{"compound": "SrTl2MoWO8", "space_group": "R3m", "method": "r²SCAN50", "calculated smallest direct gap [eV]": 7.542}